Calculated properties

baddeleyite (ZrO2), F interstitial, spin state with total moment 2 μB for defect charge +1 and 1 μB for defect charge 0, metastable form of the defect at charge 0; HISS (remark: the same atoms are lower as another defect; the host itself traps this carrier about as well; this method missed its lab check); E(+1/0) - E_VBM 1.19 eV; E_CBM - E(+1/0) 4.95 eV
hydroxylated α-Al2O3(0001), with 15.3 bridging OH per nm², band of the C-H stretch of CH bonded to two C (the lower in wavenumber of 2 such; 2 modes per cell) at the reacting site after the step O-H* + Hf(MeCp)2Me(OMe) → O-Hf(MeCp)2(OMe)* + CH4, 1.4 nm² cell; PBEsol (remark: such values missed their lab check in r2SCAN+rVV10; the product may have lower forms); intensity-weighted harmonic frequency ΣI_iω_i/ΣI_i 3103 1/cm
polar orthorhombic (Pca21) HfO2 with Ca on 3.12% of the cation sites and compensating vacancies on 1.56% of the O sites, (111) film at 0% biaxial strain, one quasi-random Hf31CaO63 cell, single domain, axis 1 the long one and 3 along the polarization as counted from fluorite; LDA (remark: not checked against measurements); stiffness coefficient C11 412 GPa; stiffness coefficient C22 402 GPa; stiffness coefficient C33 394 GPa; stiffness coefficient C23 137 GPa; stiffness coefficient C13 135 GPa; stiffness coefficient C12 167 GPa
78° (1 -3 -1)/(-4 2 -1) asymmetric grain boundary in MnP-type RhSi; RPBE (remark: not checked against measurements; a lower structure may exist); grain boundary energy 0.95 J m⁻²